[r2SCAN+U] TiVO4 (titanium vanadium oxide) (space group No. 13): calculated density = 4.49 g/cm3
[r2SCAN meta-GGA] Ti4TaC4 (titanium tantalum carbide) (space group No. 87): magnetic moment per atom = 0.00 μ_B/atom
[r2SCAN+rVV10] GeBrF (space group No. 62): calculated density = 4.22 g/cm3, signed distance to the hull of all other phases (positive above) = 36 meV atom⁻¹, cohesion energy = 3.50 eV per atom
[r2SCAN+rVV10] Y2Ni2Sn intermetallic (space group No. 71), (001) surface plane, nonmagnetic calculation: surface energy σ = 1.45 J/m2